| formula | symmetry | system | functional | remark | me* [m0] | experiment |
|---|---|---|---|---|---|---|
| CO2 | P4_2/mnm, tetragonal | - | rMS-RPBEl | - | 0.77 | - |
| BeMnSe2 | I-42d, tetragonal | - | TASK | doubtful | 1.14 | - |
| SrLu2HfO6 | R-3, rhombohedral | biaxial ε∥ = -2%, (0001) plane | GGA-PBEsol | - | 0.43 | - |
| PbTiO3 | Amm2, orthorhombic | - | GLLB-SC | - | 1.04 | - |
| Bi2Se3 | P31c, trigonal | - | r²SCAN+rVV10 | - | 0.25 | Bi2Se3 (R-3m): electron mass = 0.16 m_e (density-of-states, from transport, extrapolated to band edge) |
| ordered Si0.375Ge0.625O2 | P1, triclinic | under an applied pressure of 3 GPa | r²SCAN | - | 0.45 | - |
| C8H12S4 | P-1, triclinic | - | vdW-DF-cx | doubtful | 2.70 | - |
| PbZn6S7 | R3m, rhombohedral | - | BEEF-vdW | - | 1.06 | - |